SevenNet-0 (machine-learned potential) predicts that HfTi₂N₃ [I4/mmm] has a formation energy of -1.8 eV/atom. DFT-LDA gives Li2GeMoSe6 [R-3] (remark: doubtful: it includes the strain energy of another functional's geometry) a formation energy of -0.4 eV/atom.